Calculated properties

LAK on r2SCAN geometries predicts that an O atom (bonded to 3 In and 1 Zn; 3.36 Å from the defect) at an O vacancy (charge 0; the missing O was bonded to 2 In and 2 Zn; nearest metals In at 1.8 Å, In at 2.2 Å, Zn at 2.4 Å, Zn at 3.0 Å and Zn at 3.4 Å) in amorphous multicomponent oxide with In, Ga and Zn cations in a mole ratio of 1:1:4 (remark: such values missed their lab check; a learned potential made the glass; it may ionize in a larger cell) has a ¹⁷O QCC (C_Q) of -2.42 MHz.